According to r2SCAN+rVV10, ScTeSe [Cmcm] has a C11 of 83.6 GPa, a C12 of 30.5 GPa, a C13 of 25.1 GPa, a C22 of 81.1 GPa, a C23 of 20.1 GPa and a C33 of 134 GPa.